Calculated properties

Within DFT-PBEsol, a freestanding 0.79-nm-thick (0001)-oriented thin film of Co (cobalt metal) [P63/mmc, no. 194] (4 atomic layers thick, top surface covered by an ordered fluorine overlayer at 9.6 atoms nm⁻²) (remark: a lower magnetic state may have been missed) is found to have a highest atom-resolved magnetic moment of 1.90 μB, a lowest site magnetic moment (largest moment taken as positive) of 0.14 μB and a sum of local magnetic moments per 9-atom cell of 13.67 μB.
An interstitial Ir atom in MoN (molybdenum mononitride) [Pnma, no. 62] was studied in DFT (r2SCAN), where its QTAIM atomic charge q(Ir) equals 0.16 e, its Ir magnetic moment equals 0 μB, its trace of the relaxation volume tensor equals 22.7 Å³, its closest Ir-N contact equals 1.91 Å and its closest Ir-Mo contact equals 2.45 Å.
A Zn atom (bonded to 4 O; 2.40 Å from the defect) at interstitial H (charge +1; as a hydroxyl; nearest metals Zn at 2.3 Å, Zn at 2.4 Å, Zn at 2.5 Å, Zn at 2.8 Å and In at 3.3 Å) in amorphous ternary oxide containing indium and zinc in a mole ratio of 1 to 3 was studied in DFT (r2SCAN) (remark: not checked against measurements; a learned potential made the glass; includes a lasting rearrangement of the glass; without the cell's charged background, about 0.2 eV higher per unit of positive charge; with the core hole its sign may differ), where its ΔEB(Zn 1s, initial state) with respect to the pristine-film Zn average equals 0.03 eV and its initial-state Zn 1s core-level binding energy shift relative to the same atom in the defect-free structure equals 0.20 eV.
An O atom (neighbours Ga at 1.84 Å (which has 4 O), Zn at 2.05 Å (4 O), Zn at 2.05 Å (4 O), Zn at 2.09 Å (4 O)) in amorphous ternary oxide containing gallium and zinc in a mole ratio of 1 to 2 (quenched sample no. 5, free of defects, convolved with a 1 eV broadening function, energies calibrated on the observed peak of ZnO) was studied in r2SCAN with half a core hole (remark: not checked against measurements; a learned potential made the glass), where its σ_peak of the O K-edge absorption (single peak) equals 1.44 Mb.
The reaction AsH2* + H* → AsH* + H2(g) (elimination from an adsorbed fragment; the group's H leaves with the other site's H, and its As atom bonds to that site) at two bonded surface atoms (In-AsH2 and As-H) on otherwise clean (110)-oriented InAs surface (1.57 nm² slab cell) was studied in r2SCAN+rVV10 (remark: the surface rearranged as it relaxed), where its d_As-As (new bond, final state) equals 2.50 Å.
1L-TiOF2 in the NbOI2-type phase (in a form with the cell's two metals shifted opposite ways, on its own relaxed lattice) was studied in DFT-PBEsol (remark: not checked against measurements; the polar form is unstable), where its relative energy vs. the polar state equals -37.88 meV per 8-atom cell.
The La–Hf complex (La_Al–Hf_Al) in sapphire (aluminium oxide) (charge 0, spin 1/2, about C3 symmetry, nucleus: La with 9 O at 2.16 to 2.98 Å, part of the defect, 3.0 Å from the atom with the most spin) was studied in r2SCAN on HSE06 geometries, where its ∫(ρ↑ − ρ↓) dV over the atom's Voronoi cell equals 0.170 electrons.
one Zr atom on a free-standing GaS monolayer missing one S atom from its upper face (adsorbed from below) was studied in r2SCAN+rVV10, where its Bader effective charge of Zr, positive for electron loss equals 1.64 e, its local magnetic moment on the Zr atom from Hirshfeld partitioning equals 0.00 μB, its net spin magnetization equals 0.0 μB, its shortest Zr–S distance d_min equals 2.41 Å and its shortest Zr–Ga distance d_min equals 2.60 Å.
amorphous Cu50Ta50 with one added Sb atom (starting positions at the largest voids, after relaxation, mean over sites) was studied in RPBE on r2SCAN geometries (remark: not checked against measurements; a learned potential made the glass), where its insertion energy relative to bulk Sb equals 0.70 eV and its insertion energy at the transition state of the easiest hop, with respect to bulk Sb equals 1.72 eV.
Within harmonic transition-state theory on optB88-vdW//rev-vdW-DF2, the dissociation of adsorbed AlHF2 into adsorbed AlHF and F on the Al/Ru-terminated RuAl(110) surface (remark: the same calculation in rev-vdW-DF2 missed its lab check on barriers) is found to have a log10 of the rate constant of the forward reaction in s⁻¹ at 200 °C of 7.9, a log10 of the rate constant of the forward reaction in s⁻¹ at 300 °C of 8.8, a log10 of the rate constant of the forward reaction in s⁻¹ at 400 °C of 9.5, a log10 kb (s⁻¹ per site, unit coverages) at 300 °C of 12.6 and a log10 of the reaction probability per gas-surface collision at 300 °C of 0.0.
the MoH3Cl2···AlH2Cl product complex formed by gas-phase ligand exchange between MoH2Cl3 and AlH3 (2S+1 = 2) was studied in ωB97X-V, where its net Hirshfeld charge on the first reactant moiety equals -0.09 e and its α minus β electron population on the first reactant's atoms equals 0.97.
Within r2SCAN ΔSCF on r2SCAN+rVV10 geometries, a surface W atom (bonded to 10 W, and to Al of the adsorbate; level with the adsorbate-free surface's top heavy atom; W-W 2.65 to 3.27 Å, W-adsorbate Al 2.66 Å; one of 2 alike) beside the adsorbed product of the step AlCl3 → AlCl2* + Cl* on pristine tungsten (110) substrate (adsorption density 0.88 nm⁻²) (remark: its lab check passed, but had no case like this; the product may have lower forms) is found to have a BE(W 4f7/2) relative to the Fermi edge with single-line experimental calibration of 30.87 eV, an EB(W 4f7/2) − EB(substrate W 4f7/2) of -0.52 eV, an initial-state component of the W 4f7/2 binding energy shift with respect to the substrate line of -0.41 eV and a final-state (screening) contribution to the W 4f7/2 binding energy shift from the substrate line of -0.11 eV.
the wet-etch step in which aqueous HF2⁻ breaks the Sn-O bond of the SnO2 cluster model SnF3-OSn(OH)3 (microsolvated by 3 extra waters, 1 mol/L etchant, metal binds the entering ligand first) was studied in ωB97M-V/C-PCM//B3LYP-D4 (remark: this method missed its lab check; includes the metal's uptake of water; the metal may hold too few waters; forms with a further bridge, which can be much lower, were left out), where its ΔG of the product complex vs. separated reactants (25 °C) equals -222.1 kJ mol⁻¹.
A Ga atom (bonded to 4 O; 3.77 Å from the defect) at an O vacancy (charge 0; the missing O was bonded to 1 Ga and 2 Zn; nearest metals Ga at 1.5 Å, Zn at 1.6 Å, Zn at 1.7 Å, Zn at 3.5 Å and Zn at 3.6 Å) in amorphous ternary oxide containing gallium and zinc in a mole ratio of 1 to 1 was studied in DFT (r2SCAN) (remark: such values missed their lab check; a learned potential made the glass), where its ⁷¹Ga quadrupole coupling C_Q (eQV_zz/h) equals -14.0 MHz and its electric field gradient asymmetry parameter equals 0.67.
Within r2SCAN+rVV10, the band of the antisymmetric Ti-N stretch of N bonded to two C and Ti (mixed with the rock of CH3 bonded to N; one mode per cell) at the reacting site after the step Ti(NMe2)4 → Ti(NMe2)3* + NMe2* on Ru(0001) with hcp-site O at one-quarter-monolayer coverage in a (2×2) arrangement (lateral cell size 1.0 nm²) (remark: not checked against measurements; the product may have lower forms) is found to have an infrared intensity per cell for polarization perpendicular to the surface of 2.3 km/mol.
a free-standing (111) slab of monoclinic (P21/c) HfO2 with 6 cation layers (no adsorbates, 1 Al substituting for Hf and 1 H_i per 49 Å² supercell, dopants in the second cation plane) was studied in LDA on r2SCAN+rVV10 geometries (remark: not checked against measurements), where its solution energy (corundum and H2O consumed, monoclinic HfO2 formed) equals 0.727 eV per Al and its change in vacuum-level discontinuity on dopant incorporation (surface near the dopants minus remote surface) equals 0.01 eV.
The etch step NF3(g) → 2 F (each on 1 Sn) + NF (on 1 O) (NF3 breaking its N-F bond) on SnO2(110) (rutile, P4_2/mnm, clean surface) (periodic slab with a lateral area of 1.29 nm²) was studied in HSE06-D3(BJ)//r2SCAN+rVV10 (remark: sensitive to the slab's thickness), where its calculated initial thin-slab band gap including surface states equals 2.39 eV, its pre-reaction highest occupied energy level of the slab with respect to vacuum equals -8.66 eV, its lowest unoccupied level of the slab relative to the vacuum level before reaction equals -6.28 eV, its calculated band gap of the thin slab at the transition state, including surface states equals 2.44 eV and its calculated thin-slab band gap including surface states with the products adsorbed equals 2.35 eV.
Within DD-PBE0 on HSE06 geometries, Ba on Hf's site next to a vacancy of O in monoclinic HfO2 [P21/c] (charge -1, spin 1/2, on the O site with 3 Hf at a mean 2.08 Å, about C1 symmetry, nucleus: O with 4 Hf at 2.14 to 2.29 Å, 2.14 Å from the atom with the most spin) is found to have a Fermi contact hyperfine coupling a_iso of ¹⁷O of -24.9 MHz, an electron–nuclear dipolar coupling constant T for ¹⁷O (A∥ = A_iso + 2T) of -2.25 MHz, an e²qQ/h for ¹⁷O of -0.89 MHz and a ∫(ρ↑ − ρ↓) dV over the atom's Voronoi cell of 0.018 electrons.
The band of the antisymmetric C-H stretch of CH3 bonded to Si (6 modes per cell) at the reacting site before the step O-SiMe3* + ZnEt2 → O-ZnEt* + SiMe3Et (earlier: SiMe3(NMe2) binds at O-H and loses NMe2 as HNMe2) on α-cristobalite SiO2(101) with 4.9 single silanols per nm² (1.6 nm² cell) was studied in DFT-PBEsol (remark: such values missed their lab check in r2SCAN+rVV10), where its intensity-weighted mean harmonic frequency equals 3036 cm⁻¹.
Within DD-r2SCAN, a Tc atom occupying a Ti lattice site in rutile (titania) (N↑ − N↓ equivalent to 1 μB at q = +2 and 2 μB at q = +1) (remark: depends on the cell's size; such values missed their lab check) is found to have a Franck–Condon energy EFC in final charge state +2, from the ground-state geometry of initial charge state +1 of 0.86 eV, a mean number of phonons emitted (Huang–Rhys factor) on relaxing in charge state +2 from the charge +1 geometry of 19, an effective mode energy in charge state +2, one-dimensional +2/+1 configuration coordinate of 36 meV, a Franck–Condon energy EFC in final charge state +1, from the ground-state geometry of initial charge state +2 of 0.91 eV, a mean number of phonons emitted (Huang–Rhys factor) on relaxing in charge state +1 from the charge +2 geometry of 21 and an effective mode energy in charge state +1, one-dimensional +2/+1 configuration coordinate of 35 meV.
SiH3(NMe2) adsorbed on fluorinated wurtzite ZnO(0001), with 5.6 bridging F per nm² (undissociated, 0.92 molecules/nm²) was studied in rev-vdW-DF2//r2SCAN+rVV10 (remark: not checked against measurements; the slab has an unscreened polarization field; a bond of the surface opens), where its adsorption energy E_ads (negative = exothermic) equals -1.37 eV.
Within r2SCAN on HSE06 geometries, a vanadium atom occupying a Si lattice site adjacent to a Cl atom occupying a C lattice site in 4H-carborundum (4H polytype, charge +2, spin 1, on the quasi-cubic site of C and the quasi-cubic site of Si, about C3v symmetry, nucleus: C with 4 Si at 1.93 to 1.96 Å and 1 V at 2.41 Å, 2.41 Å from the atom with the most spin) is found to have a ∫(ρ↑ − ρ↓) dV over the atom's Voronoi cell of 0.025 electrons.
the MoI4* → MoI3* + I* step on Si-terminated t-MoSi2(112) at a CH3 precoverage of 6.5 nm⁻² (simulation cell of 1.24 nm² in the surface plane) was studied in harmonic transition-state theory on rev-vdW-DF2 (remark: this method missed its lab check on clean surfaces' barriers; the surface itself rearranges; the layer has a lower arrangement that the search missed; the barrier may be far too high, as the path may not begin at the reactant's lowest pose; the layer rearranges into a higher form than its reference, and a lower one may exist; close to its periodic image, so may depend on the cell's size; may include a further rebuilding of the surface; getting through the layer probably has a higher barrier; may be too fast, as any rise to the separated fragments isn't counted), where its log10 of the rate constant of the forward reaction in s⁻¹ at 200 °C equals 1.9, its log10 of the rate constant of the forward reaction in s⁻¹ at 300 °C equals 3.5 and its log10 of the rate constant of the forward reaction in s⁻¹ at 400 °C equals 4.5.
Within RPBE on rescaled PBEsol geometries, a freestanding 0.69-nm-thick (100)-oriented thin film of Ni (nickel) [Fm-3m, no. 225] (4 atomic layers thick, [001] transport direction, T = 300 K) (remark: not checked against measurements) is found to have a ballistic conductance per width G/W at -0.2 eV relative to the Fermi level of 14.4 G₀/nm, a ballistic conductance per width G/W at -0.1 eV relative to the Fermi level of 15.9 G₀/nm, a ballistic conductance per width G/W at +0.1 eV relative to the Fermi level of 12.9 G₀/nm and a ballistic conductance per width G/W at +0.2 eV relative to the Fermi level of 11.7 G₀/nm.
Within r2SCAN+rVV10, the reaction SiCl2(g) + H* → SiHCl2* (insertion in a surface bond) at a surface Ge atom on (111) face of germanium capped with hydrogen atoms (1.25 nm² slab cell) is found to have a TS distance between the Si and Ge atoms that become bonded of 2.46 Å, a TS distance between the Si and H atoms that become bonded of 1.65 Å, a TS bond length of the Ge–H bond that is cleaved of 1.92 Å and a lower bound on ν‡ (imaginary mode, absolute value) of 348 cm⁻¹.
Within DFT-PBEsol, the band of the antisymmetric deformation of SiH3 bonded to Si (2 modes per cell) at the reacting site after the step SiH3CH3(g) → SiH3* + CH3* (at two bonded surface atoms (bare Si and bare Si)) on Si(110) surface with all other sites capped by H (lateral cell size 1.3 nm²) (remark: the product may have lower forms) is found to have an intensity-weighted mean harmonic frequency of 883 cm⁻¹.
A C atom (bonded to 1 H at 1.09 Å and 3 Si at 1.86 to 1.90 Å; bonded to the added H; 2.2 Å into the 4H-SiC from the interface) at a Si vacancy with added 2 H (charge 0; 2.1 Å into the 4H-SiC from the interface) in a stack of SiO2 on 4H-SiC(11-20) was studied in HSE06 ΔSCF (remark: atoms' shifts narrowly missed their lab check; one small model of the interface), where its C 1s core-level shift relative to the mean binding energy inside defect-free 4H-SiC equals 0.07 eV.
gaseous Mo(CO)5(thf) (name: pentacarbonyl(tetrahydrofuran)molybdenum) was studied in binary-encounter-Bethe (BEB) theory on Hartree-Fock orbitals with an ωB97M-V threshold (remark: not checked against measurements), where its peak electron-impact total ionization cross section (TICS) equals 28.9 Å² and its E(σ_max) for electron-impact ionization equals 87 eV.
Within HSE06 ΔSCF on r2SCAN geometries, an In atom (neighbours O at 2.04, 2.06, 2.09, 2.17 and 2.54 Å; nearest metal Ga at 3.10 Å; 2.18 Å from the defect) at an O vacancy (charge +2; the missing O was bonded to 4 In; nearest metals In at 2.1 Å, In at 2.2 Å, In at 2.4 Å, In at 2.7 Å and In at 3.2 Å) in amorphous In-Ga oxide (In:Ga = 2:1) (remark: not checked against measurements; a learned potential made the glass; without the cell's charged background, about 0.2 eV higher per unit of positive charge) is found to have an In 3d XPS binding energy shift vs. the mean over In atoms in the defect-free film of 0.39 eV.
An In atom (bonded to 5 O; 3.91 Å from the defect) at an O vacancy (charge 0; the missing O was bonded to 3 In and 1 Zn; nearest metals In at 1.9 Å, In at 2.2 Å, Zn at 2.5 Å, In at 2.6 Å and Ga at 3.2 Å) in amorphous multicomponent oxide with In, Ga and Zn cations in a mole ratio of 4:1:1 was studied in DFT (r2SCAN) (remark: not checked against measurements; a learned potential made the glass; with the core hole its sign may differ), where its ΔEB(In 1s, initial state) with respect to the pristine-film In average equals -0.12 eV and its initial-state In 1s core-level binding energy shift relative to the same atom in the defect-free structure equals -0.20 eV.
Within RPBE on r2SCAN+rVV10 geometries, single Nb atom on freestanding 1H-WS2 monolayer with two adjacent S vacancies in the top S layer (remark: not checked against measurements; from below, a trap on the path costs more to leave) is found to have a penetration barrier from above, relative to the landing site of 4.02 eV and a bottom-to-top penetration barrier (Eb) from the as-landed adsorbed state of 0.86 eV.
Within HISS, interstitial H in amorphous In-Hf-Zn-O with an In:Hf:Zn atomic ratio of 3:1:2 (remark: a learned potential made the glass; the activation energy is too high, to judge by measurements on In-Ga-Zn oxides) is found to have a standard deviation among samples of the long-range migration barrier measured from the deepest site, charge +1 of 0.21 eV.